We ran r²SCAN+rVV10 on polar Pca2₁ Hf0.5Zr0.5O2 containing Ba on 6.25% of cation sites together with compensating O-site vacancies on 3.12% of O sites ((111) film at +2% biaxial strain, one quasi-random Hf15Zr15Ba2O62 cell) (remark: the polar phase is strongly distorted) and found that its average Born effective charge of Ba is 2.82 e, its average Born effective charge of Hf is 5.21 e, its average Born effective charge of Zr is 5.29 e and its average Born effective charge of O is -2.63 e. When polar orthorhombic (Pca21) Hf0.5Zr0.5O2 with Ba on 3.12% of the cation sites and compensating vacancies on 1.56% of the O sites ((001) film at -3% biaxial strain, one quasi-random Zr16Hf15BaO63 cell) is calculated with r²SCAN+rVV10, the average Born effective charge of Ba is 2.89 e, the average Born effective charge of Hf is 5.24 e, the average Born effective charge of Zr is 5.31 e and the average Born effective charge of O is -2.64 e. When polar Pca2₁ ZrO2 containing Ba on 6.25% of cation sites together with compensating O-site vacancies on 3.12% of O sites ((001) film at +2% biaxial strain, one quasi-random Zr30Ba2O62 cell) is calculated with r²SCAN+rVV10, the average Born effective charge of Ba is 2.83 e, the average Born effective charge of Zr is 5.33 e and the average Born effective charge of O is -2.67 e. We ran r²SCAN+rVV10 on P42/nmc-phase ZrO2 whose cation sites are 3.12% Ba and whose O sites are 1.56% vacant, the vacancies compensating the dopant (clamped to the polar phase's (111) plane at +1% biaxial strain, in its own lowest orientation, one quasi-random Zr31BaO63 cell) (remark: the tetragonal cell is distorted, and is tetragonal only on average) and found that its average Born effective charge of Ba is 2.78 e, its average Born effective charge of Zr is 5.39 e and its average Born effective charge of O is -2.70 e.